At the harmonic transition-state theory on RPBE//rev-vdW-DF2 level, the reaction HCOOH* → HCOO* + H* on Mo(110) precovered with 6.2 O per nm² (1.12 nm² cell) (remark: the barrier may be too high, as the path starts above the reactants' lowest state; any barrier to entering the layer is left out) shows a log10(sr) at 300 °C, with sr the reactive sticking coefficient without blocking by the layer of -3.7.
At the harmonic transition-state theory on optB88-vdW//rev-vdW-DF2 level, the elementary step CH3CH2OH* → CH3CHOH* + H* on Ru(0001) precovered with 1.9 cyclopentadienyl groups per nm² (1.59 nm² cell) (remark: the same calculation in rev-vdW-DF2 missed its lab check on clean surfaces' barriers; any barrier to entering the layer is left out) shows a log10(sr) at 300 °C, with sr the reactive sticking coefficient without blocking by the layer of -4.1.
According to harmonic transition-state theory on r2SCAN+rVV10//rev-vdW-DF2, the reaction Rh(CH2CHCHCH2)(Cp)* → Rh(cyclo[CCHCHCHCH])(CH2CHCHCH2)* + H* on Rh(111) precovered with 12.7 H per nm² (1.57 nm² cell) (remark: the same calculation in rev-vdW-DF2 missed its lab check on clean surfaces' barriers; the barrier may be too high, as the path starts above the reactants' lowest state; the slab's lower magnetic state isn't used; may be too fast, as any rise to the separated fragments isn't counted) has a log10(sr) at 300 °C, with sr the reactive sticking coefficient without blocking by the layer of 0.0.
At the harmonic transition-state theory on r2SCAN+rVV10//rev-vdW-DF2 level, the reaction Ir(MeCp)(cod)* → Ir(cyclo[CCH2CH2CHCHCH2CH2CH])(MeCp)* + H* on Ir(211) precovered with 7.7 O per nm² (1.82 nm² cell, cod: 1,5-cyclooctadiene) (remark: the same calculation in rev-vdW-DF2 missed its lab check on clean surfaces' barriers; may be too fast, as any rise to the separated fragments isn't counted) shows a log10(sr) at 300 °C, with sr the reactive sticking coefficient without blocking by the layer of 0.0.
At the harmonic transition-state theory on rev-vdW-DF2 level, the reaction AlH(CH3)2* → Al(CH3)2* + H* on Al-terminated γ-TiAl(110) precovered with 3.7 CH3CH(CH3)O per nm² (1.37 nm² cell) (remark: this method missed its lab check on clean surfaces' barriers; the layer rearranges into a higher form than its reference, and a lower one may exist; the search may have missed a lower arrangement of the layer; the barrier may be far too high, as the top wasn't joined to the reactant; any barrier to entering the layer is left out; no saddle, as the path falls straight to the products; further bonds break past the saddle) shows a log10(sr) at 300 °C, with sr the reactive sticking coefficient without blocking by the layer of 0.0.
According to harmonic transition-state theory on RPBE//rev-vdW-DF2, the reaction Mo((CH3)3CN)2(N(CH3)2)2* → Mo(CH3C(CH2)(CH3)N)((CH3)3CN)(N(CH3)2)2* + H* on Si-terminated tetragonal MoSi2(112) precovered with 2.4 N(CH3)2 per nm² (1.65 nm² cell) (remark: the layer rearranges into a higher form than its reference, and a lower one may exist; may be too fast, as any rise to the separated fragments isn't counted) has a log10(sr) at 300 °C, with sr the reactive sticking coefficient without blocking by the layer of -47.4.
According to harmonic transition-state theory on RPBE//rev-vdW-DF2, the reaction Al(CH3)2Cl* → Al(CH3)2* + Cl* on Al/Sc-terminated Al3Sc(111) precovered with 5.2 I per nm² (1.16 nm² cell) (remark: the saddle has no imaginary mode on a rigid slab; any barrier to entering the layer is left out; may be too fast, as any rise to the separated fragments isn't counted) has a log10(sr) at 300 °C, with sr the reactive sticking coefficient without blocking by the layer of -10.6.
According to harmonic transition-state theory on RPBE//rev-vdW-DF2, H elimination from the cod ligand, Cu(hfac)(cod)* → Cu(cyclo[CCH2CH2CHCHCH2CH2CH])(hfac)* + H*, on Al-terminated θ-CuAl2(001) at a CH3CH(CH2)CH3 precoverage of 1.6 nm⁻² (1.83 nm² cell, cod: 1,5-cyclooctadiene, hfac: hexafluoroacetylacetonate) (remark: the layer has a lower arrangement that the search missed; the barrier may be too high, as the path starts above the reactants' lowest state; the barrier may be too low, as DFT didn't follow the whole path; may be too fast, as any rise to the separated fragments isn't counted) has a log10(sr) at 300 °C, with sr the reactive sticking coefficient without blocking by the layer of -10.9.
At the harmonic transition-state theory on rev-vdW-DF2 level, the transfer of one hydrogen atom from Co(CH2CHCH2)(CO)3* to the surface, leaving Co(CH2CHCH)(CO)3*, on Cl-modified CoSi(100) (Co/Si-terminated, 6.4 preadsorbed Cl/nm²) (1.56 nm² cell) (remark: this method missed its lab check on clean surfaces' barriers; the barrier may be too high, as the path starts above the reactants' lowest state; the surface itself rearranges; the layer rearranges into a higher form than its reference, and a lower one may exist; any barrier to entering the layer is left out; may be too fast, as any rise to the separated fragments isn't counted) shows a log10(sr) at 300 °C, with sr the reactive sticking coefficient without blocking by the layer of -7.4.